First-principles data

With PBEsol on HSE06 geometries, we obtain for Mn on Ga's site next to interstitial H in wurtzite GaN (space group P63mc) (charge +1, spin 2, about Cs symmetry, nucleus: Ga with 4 N at 1.94 to 2.02 Å, 4.45 Å from the atom with the most spin) (remark: the isotropic part lacks core polarization) a gallium-69 contact hyperfine constant of 26.3 MHz and a b(⁶⁹Ga) (axial hf term, A∥ = a + 2b) of 2.41 MHz.